1. Ca<sub>2</sub>CoC<sub>4</sub> (Ibam, No. 72): r2SCAN theoretical VBM–CBM gap 0.00 eV
2. KZrS<sub>2</sub>F (P2<sub>1</sub>/m, No. 11): r2SCAN theoretical VBM–CBM gap 2.04 eV
3. Fe<sub>2</sub>SbBr<sub>8</sub> (C2/m, No. 12): HSE06 theoretical VBM–CBM gap 0.44 eV
4. RhAuIn2 (P4/mmm): r2SCAN theoretical VBM–CBM gap 0.00 eV
5. RbLaCu<sub>2</sub>As<sub>2</sub> (P-3m1, No. 164): HSE06 theoretical VBM–CBM gap 0.00 eV
6. Cs3NpSe4 (Cmmm): HSE06 theoretical VBM–CBM gap 0.94 eV
7. CmS<sub>2</sub> (P2<sub>1</sub>/c, No. 14): HSE06 theoretical VBM–CBM gap 1.30 eV
8. Ba2CuSbO6 (I4/mmm): r2SCAN theoretical VBM–CBM gap 0.00 eV
9. La4Ga3 (R-3): r2SCAN theoretical VBM–CBM gap 0.00 eV
10. CaFeZn2H8 (P-3): r2SCAN theoretical VBM–CBM gap 2.14 eV
11. C<sub>17</sub>H<sub>14</sub>AgClN<sub>2</sub>O<sub>5</sub> (P2<sub>1</sub>/m, No. 11): HSE06 theoretical VBM–CBM gap 2.66 eV
12. Sc3Ga4Ge2 (P-62m): r2SCAN theoretical VBM–CBM gap 0.00 eV
13. C8H2Cu2O6 (R-3): HSE06 theoretical VBM–CBM gap 2.49 eV
14. ZnMn<sub>2</sub>O<sub>4</sub> (I4<sub>1</sub>/amd, No. 141): HSE06 theoretical VBM–CBM gap 2.93 eV; vs measured: band gap 1.7 eV (spinel, p-type)
15. ordered Zr<sub>0.5</sub>Ti<sub>0.5</sub>Fe<sub>2</sub> (F-43m, No. 216): HSE06 theoretical VBM–CBM gap 0.00 eV
16. BaYNiSe3 (Cmcm): HSE06 theoretical VBM–CBM gap 1.04 eV
17. RbTlSiS<sub>3</sub> (C2/m, No. 12): HSE06 theoretical VBM–CBM gap 3.13 eV
18. Y<sub>3</sub>Ru<sub>2</sub>Ga<sub>4</sub> (C2/m, No. 12): r2SCAN theoretical VBM–CBM gap 0.00 eV
19. Ca<sub>2</sub>V<sub>3</sub>O<sub>8</sub> (P6<sub>3</sub>, No. 173): HSE06 theoretical VBM–CBM gap 3.04 eV
20. Ba<sub>3</sub>Pd<sub>2</sub>ThO<sub>9</sub> (P-3m1, No. 164): HSE06 theoretical VBM–CBM gap 1.82 eV
21. K2TeBr4 (I4/mmm): HSE06 theoretical VBM–CBM gap 2.57 eV
22. Ag<sub>6</sub>Au<sub>5</sub>Zn (Immm, No. 71): r2SCAN theoretical VBM–CBM gap 0.00 eV
23. NbP<sub>2</sub>O<sub>7</sub> (P2<sub>1</sub>, No. 4): r2SCAN theoretical VBM–CBM gap 0.53 eV
24. Sn<sub>2</sub>SiS<sub>4</sub> (P2<sub>1</sub>/c, No. 14): HSE06 theoretical VBM–CBM gap 2.58 eV; vs measured: band gap 2.0 eV (monoclinic)
25. Hg<sub>2</sub>ReO<sub>5</sub>(OH) (Cm, No. 8): HSE06 theoretical VBM–CBM gap 3.83 eV
26. BaIrO3 (Cmcm): HSE06 theoretical VBM–CBM gap 0.79 eV; vs measured: BaIrO3 (9R, C2/m): optical gap 0.15 eV (single crystal, approximate, gap opening below the 180 K magnetic transition)
27. SrIn<sub>2</sub>Ge (P2<sub>1</sub>/m, No. 11): r2SCAN theoretical VBM–CBM gap 0.00 eV
28. Ba<sub>6</sub>RhAs<sub>2</sub>Br<sub>3</sub> (C2/m, No. 12): HSE06 theoretical VBM–CBM gap 2.01 eV
29. CsBiHgTe<sub>3</sub> (Cmcm, No. 63): HSE06 theoretical VBM–CBM gap 1.07 eV
30. Ce<sub>4</sub>Mg<sub>7</sub>Ge<sub>6</sub> (C2/m, No. 12): r2SCAN theoretical VBM–CBM gap 0.00 eV
31. Rb<sub>3</sub>AuHCl (P2<sub>1</sub>/m, No. 11): HSE06 theoretical VBM–CBM gap 3.18 eV
32. Cs<sub>2</sub>AgCl<sub>3</sub> (Pnma, No. 62): HSE06 theoretical VBM–CBM gap 4.56 eV